Simulation summary

CrO2 [I4/m] / r2SCAN+rVV10 / net magnetic moment μ 0.7 μB per atom [measured: CrO2 (P42/mnm): saturation moment per atom 0.69 μB (low-temperature saturation value)]
MnRh2O4 [Fd-3m] / r²SCAN / net magnetic moment μ 0.0 μB per atom
rhombohedral Bi1 Ca1 O6 Sc1 Ti1 [R3, no. 146] / r²SCAN / net magnetic moment μ 0.0 μB per atom
trigonal Cd2 Li1 Te4 Y1 [P-3m1, no. 164] / r2SCAN+rVV10 / net magnetic moment μ 0.0 μB per atom
ReO2 [Pbcn] / PBEsol / net magnetic moment μ 0.0 μB per atom
Ga3AsP2 [P63mc] / r²SCAN / net magnetic moment μ 0.0 μB per atom
tetragonal Ge1 Hf1 Nb1 O16 Y1 Zr4 [P-42m, no. 111] / r²SCAN / net magnetic moment μ 0.0 μB per atom
LaPt2B2C [I4/mmm] / r²SCAN / net magnetic moment μ 0.0 μB per atom
hexagonal Ba5 Tl3 [P63/mcm, no. 193] / PBEsol / net magnetic moment μ 0.0 μB per atom
Li2BeGeS4 [Pna21] / r²SCAN / net magnetic moment μ 0.0 μB per atom
hexagonal B1 H3 N3 Nd1 [P63/m, no. 176] / r2SCAN+rVV10 (remark: 4f moments left out) / net magnetic moment μ 0.0 μB per atom
orthorhombic As1 Sb1 [Pnma, no. 62] / r²SCAN / net magnetic moment μ 0.0 μB per atom